PBEsol+DMFT gives Co2Ni2Pd(10-11) surface (space group R-3m) (4.4 Å film) a largest lasting moment of a d shell in the paramagnet of 1.565 μB, a largest instantaneous moment of a d shell of 1.871 μB and a mass enhancement of the quasiparticles of 4.040.
HSE12 predicts that FePd2Pt2 (space group Cm) has a magnetic moment of 1.0 μB per atom.